DFT results

Si dangling bond with two Si and one O back bonds near the interface of Si(001) with a HfO2/SiO2 stack, 0.6 Å into the Si from interface 1, the upper (001) face of Si against SiO2 by r²SCAN (remark: one site in one model; one charge is only metastable; the same calculation in HSE06 failed its lab check) → defect level (0/-1) above E_V of silicon 1.07 eV
a-InGaZnO (In:Ga:Zn = 5:1:6), O atom (bonded to 1 In and 3 Zn; 2.67 Å from the defect) at an O vacancy holding two H (charge +2; as one H on metal and a hydroxyl; the missing O was bonded to 1 In and 3 Zn; nearest metals Zn at 1.8 Å, In at 2.0 Å, Zn at 2.4 Å, Zn at 2.4 Å and In at 3.6 Å) by LAK on r2SCAN geometries (remark: such values missed their lab check; a learned potential made the glass; includes a lasting rearrangement of the glass; the sign means little, as η is near 1) → ¹⁷O C_Q -3.33 MHz
substitutional Cu atom in the top layer of Ru(0001) by RPBE on rescaled rev-vdW-DF2 geometries (remark: the same calculation in rev-vdW-DF2 missed its lab check on pure metals) → E_sub (Cu replacing Ru, solid Cu and Ru as references) 0.00 eV, seg. energy (ref. like site at depth 4.2 Å, negative favors this site) -0.77 eV
5-layer-thick MoS2 film stacked AbA-BcB-AbA-BaB-AbA, sites lettered from the bottom, anions in capitals by optB86b-vdW (remark: not checked against measurements) → calculated band-gap energy 0.96 eV
unsupported (-201) thin film of β-phase (C2/m) Ga2O3 with a thickness of 10 cation layers, indexed on a 12.2 × 3.0 × 5.8 Å cell, bare by r2SCAN+rVV10 (remark: not checked against measurements) → average bond length d_avg in cation layer 1 from the surface (mean of both sides of the slab) 1.915 Å, average bond length d_avg in cation layer 2 from the surface (mean of both sides of the slab) 1.927 Å, average bond length d_avg in cation layer 3 from the surface (mean of both sides of the slab) 1.930 Å, average bond length d_avg in cation layer 4 from the surface (mean of both sides of the slab) 1.930 Å, average bond length d_avg in cation layer 5 from the surface (mean of both sides of the slab) 1.930 Å
vacancy-compensated Mg-substituted B1-Al0.75Sc0.25N (dopant cation fraction 6.25%, 2.08% of N sites empty), stress-free, one quasi-random Al33Sc12Mg3N47 cell by r2SCAN+rVV10 → mean Al charge state from Bader partitioning, positive for electron loss 2.52 e, mean Sc charge state from Bader partitioning, positive for electron loss 1.89 e, mean Mg charge state from Bader partitioning, positive for electron loss 1.70 e, mean N charge state from Bader partitioning, positive for electron loss -2.36 e
diamond cubic Si in Fd-3m, cubic, Ni substitutional, charge -2, spin 1, about C3v symmetry, nucleus: Si with 4 Si at 2.34 to 2.36 Å, 3.95 Å from the atom with the most spin, mean of 3 alike by r2SCAN on HSE06 geometries (remark: the isotropic part lacks core polarization) → A_iso(²⁹Si) 4.69 MHz, b(²⁹Si) (A∥ = a + 2b) 0.20 MHz
Cl/Ti5Si3(0001) adlayer system with atomic Cl on the mixed Si/Ti termination, 1.44 nm² cell by optB88-vdW//rev-vdW-DF2 (remark: not checked against measurements; the surface itself rearranges; at best metastable in rev-vdW-DF2; its magnetic state may differ from rev-vdW-DF2's; the program warned about an electronic state; may be far too high, as forms that rebuild the surface were set aside) → average formation energy per adsorbate with respect to Cl2 gas, 12.5 adsorbates/nm² -1.83 eV
O-vacancy defect in an a-Ga-Zn-O film composition of Ga:Zn = 1:2 (atomic), 156-atom sample no. 6, Fermi level at the conduction band minimum, against ½O2 by HISS (remark: a learned potential made the glass; not checked against measurements) → sum of the lowest formation energy and the long-range migration barrier, charge +2 5.86 eV
CoSi2(111) (bare, Si-Co-Si termination), Cl atom (in Cl3Ta; bonded to Ta) of reacted TaCl5 (split into Cl3Ta (on Co and Si), Cl (on Si) and Cl (on Co and Si)), coverage 0.91 per nm² by r2SCAN ΔSCF on r2SCAN+rVV10 geometries (remark: its lab check passed, but had no case like this; other products may be lower) → Cl 2p3/2 XPS peak position on a Fermi-referenced binding-energy scale calibrated with one measured line 197.99 eV
electron-attachment-induced fragmentation of vapor-phase GeHI2 into GeI2⁻ and neutral H by CCSD(T)//ωB97X-D3(BJ) (remark: not checked against measurements) → reaction threshold energy from thermochemistry at 0 K -0.39 eV
pair of neutral Rh atoms in vacuum, lowest electronic state found, relative to the separate atoms by scalar-relativistic r2SCAN (remark: not checked against measurements) → potential energy of interaction with the atoms 0.35 Å apart 8104.2 eV, potential energy of interaction with the atoms 0.4 Å apart 5554.8 eV, potential energy of interaction with the atoms 0.45 Å apart 3945.7 eV, potential energy of interaction with the atoms 0.5 Å apart 2900.2 eV, potential energy of interaction with the atoms 0.6 Å apart 1653.6 eV, potential energy of interaction with the atoms 0.7 Å apart 959.4 eV
the aqueous cleavage of the Si-N bond of Si(NH2)2F-N(SiH3)2 (a cluster model of silicon nitride) by OH⁻, 3 further explicit waters, etchant at 1 mol/L, associative path by PBE0-D3(BJ)/SMD//B3LYP-D4 (remark: this method missed its lab check; probably overstates the barrier, as another protonated group would leave first; ωB97M-V's Si-N barriers are far below those from measured etch rates) → ΔG‡(25 °C, largest rise from reactants or any earlier minimum, incl. off-path) 53.9 kJ mol⁻¹, per-bond log10 TST rate (rate in s⁻¹) for 1 M etchant at T = 25 °C 3.4
amorphous SiO2 with 4.1 Si-CH3 per nm², etch step (*O)2Si(CH3)2 + HF(g) + HF(g) → (*O)SiF(CH3)2 + *OH + HF(g) (HF breaking the Si-O back bond, with a second HF as the proton's relay), at the Si that starts bonded to O at 1.64, O at 1.65, C at 1.84 and C at 1.85 Å, whose 1.65 Å bond breaks, 1.45 nm² cell by HSE06-D3(BJ)//r2SCAN+rVV10 with a CCSD(T) cluster correction (remark: r2SCAN+rVV10 missed its lab check on barriers; may include the release of crowding strain; one patch of a glass that a learned potential made; one site of one small amorphous model) → activation barrier relative to the adsorbed reactants 1.14 eV, transition state energy E_TS referenced to the free reactants 0.39 eV, reverse activation barrier with respect to the adsorbed final state 1.13 eV, overall activation barrier including desorption (largest uphill energy difference from any state to a later one) 1.20 eV
surface reaction Ti(CH3)F3(ads) + H(ads) → TiF3(ads) + CH4(ads) on γ-TiAl(110), Al-terminated by r2SCAN+rVV10//rev-vdW-DF2 (remark: this method puts whole depositions too far uphill; the energy of spin polarization is rev-vdW-DF2's; the slab's lower magnetic state isn't used) → energy of reaction with all species adsorbed separately 0.71 eV
monoclinic InGaZnO4 in P2/m, monoclinic, H–vacancy defect pair (H_i–V_In), Ga and Zn ordered in rows, charge -1, spin 1/2, on the In site with 6 O at a mean 2.19 Å, about Cs symmetry, nucleus: In with 6 O at 2.10 to 2.27 Å, 2.23 Å from the atom with the most spin, mean of 2 alike by HSE (remark: the isotropic part lacks core polarization) → smallest-magnitude principal value of the ¹¹⁵In hyperfine tensor -74.7 MHz, intermediate-magnitude principal value of the ¹¹⁵In hyperfine tensor -75.8 MHz, ¹¹⁵In hyperfine A-tensor eigenvalue with the largest absolute value -81.7 MHz
amorphous Al2O3 with 7.2 OH per nm², MoO2Br2 adsorbed on a full inhibitor layer of acetic acid (bound by AcOH + OH* → C2H3O2* + H2O; 5.4 per nm²), 1.11 nm² cell, gas at 10 Pa by transition-state theory on ωB97M-V//r2SCAN+rVV10 (remark: not checked against measurements; one patch of a glass that a learned potential made; the reference layer relaxed to a lower form; the slab has a lower form; with estimated vibrations) → log10 of the equilibrium fractional coverage by the intact molecule at 400 °C, ignoring reactions -5.7
gaseous HfCl3(NiPr2)⁻, doublet, anion of: trichloro(diisopropylamido)hafnium by ωB97X-D3(BJ) → minimum Hf–Cl distance between central atom and ligand 2.438 Å, longest Hf–Cl distance from the central atom to a ligand 2.454 Å, r(Hf-N) 2.034 Å, Cl-Hf-Cl bond angle (min.) 96 °, θ_max(Cl–Hf–Cl) 143 °, narrowest Cl–Hf–N angle 98 °
gaseous CoOF, name: fluorooxocobalt by PBE0-D3(BJ)//ωB97X-D3(BJ) (remark: not checked against measurements; the double hybrid and the other functionals disagree) → first vertical ionization energy 11.61 eV
rhombohedral AlF3, W-for-Al substitution by DD-RSH-CAM → no-phonon line energy for hole trapping by the defect in charge state 0 8.39 eV, Franck–Condon relaxation energy on hole trapping by the 0 charge state 1.51 eV, ⟨ħω⟩ (h⁺ capture, initial q = 0) 91 meV, lower bound to the Huang-Rhys S factor for hole capture at a centre in charge state 0 16.7, classical barrier for nonradiative hole capture in charge state 0 7.83 eV, luminescence band maximum for radiative capture of a hole by the defect with charge 0 6.88 eV
Al_Hf–V_O pair at the 180° domain wall lying in the (100) plane of the polar o-phase (Pca2₁) of Hf0.5Zr0.5O2, with the tetragonal pattern kept and the polar layers in register, cations ordered in planes that alternate along c, charge +1, defect at (0, 0, 0) and (0.25, -0.25, -0.25) of the non-polar parent's cell, 3-fold O site, one defect per 51 Å² of wall, wall moving with oxygen staying in its cation tetrahedron by PBEsol on r2SCAN+rVV10 geometries (remark: not checked against measurements; the wall slides freely from some places; the fixed cell favours places midway through a step; depends on the cell's width; uncorrected for its images' field, which can attract the wall) → overall barrier to wall passage through the defect, lower-barrier direction 0.695 eV, ΔE_barrier for the DW to pass the defect, overall, harder direction 1.072 eV
4H-SiC in P63mc, Al on Si's site next to interstitial H, 4H polytype, charge 0, Cs symmetry by r²SCAN → d(H–C) at the defect 1.098 Å, d(Al–H) at the defect 1.707 Å, net integrated spin magnetization 0 μB
a-InGaO (In:Ga = 1:1), metal with a share of the trapped electrons at interstitial H (charge -1; with two electrons trapped on metals) by r²SCAN (remark: such values missed their lab check, which had only other elements; a learned potential made the glass; some sites may ionize in a larger cell; some sites aren't minima in HSE06; most sites include a lasting rearrangement of the glass; most sites are probably less stable than at charge +1) → mean magnitude of the ¹¹⁵In quadrupolar coupling constant C_Q over 23 sites where that atom is In 300 MHz, lower end of the range of ¹¹⁵In C_Q magnitudes at 23 indium sites 155 MHz, magnitude of the ¹¹⁵In NQCC C_Q, highest of 23 In-occupied sites 437 MHz, 1σ width of the distribution of indium-115 quadrupolar coupling (C_Q) magnitudes over 23 In sites 72 MHz, average magnitude of C_Q = e²qQ/h for ¹¹⁵In over the 5 sites with In–O coordination number 3 382 MHz, average magnitude of C_Q = e²qQ/h for ¹¹⁵In over the 9 sites with In–O coordination number 4 292 MHz
Pt(111) surface carrying 7.5 adsorbed iodine atoms per nm², with no termination before adsorption, reaction 1/2 I2(g) → I(surface), 0.80 nm² cell by rev-vdW-DF2//r2SCAN+rVV10 (remark: r2SCAN+rVV10 missed its lab check; a rebuilt layer, which a real surface needn't reach; r2SCAN+rVV10's magnetism here may be an artefact) → avg. reaction energy, zero to current coverage -1.24 eV, avg. reaction energy, initial coverage 5.0 nm⁻², final coverage as stated -0.45 eV